r2SCAN+rVV10 with HSE06 band edges gives a F_O center in Au2 O7 Se2 (No. 32) (Wyckoff position 2a (0, 0, 0.69)) (remark: further charges may be stable) a number of unpaired electrons (q = +1) of 0.00, a number of unpaired electrons (q = 0) of 1 and a number of unpaired electrons (q = -1) of 2.